Simulation summary

When La on Hf's site in monoclinic HfO2 in P21/c (charge +1, spin 1, about C1 symmetry, nucleus: Hf with 7 O at 2.04 to 2.18 Å, 2.04 Å from the atom with the most spin) is calculated with r²SCAN on HSE06 geometries (remark: a lower, rearranged state exists; the isotropic part lacks core polarization), the A_iso(¹⁷⁷Hf) is -12.0 MHz and the ¹⁷⁷Hf dipolar HFC A_dip (A∥ = A_iso + 2A_dip) is 0.30 MHz.